First-principles data

When [Sn(H3SiO4)(OH)5]2− in water (octahedral, singlet, ligand bound by 1 O, protonated at O ×3; ligand, in any protonation state: silicate) is calculated with ωB97M-V/SMD//B3LYP-D4 with no outer waters, the WBI(Sn–O_ligand) is 0.45, the Sn–OH Wiberg bond index (min) is 0.46 and the max Wiberg BO for Sn–hydroxo bonds is 0.53.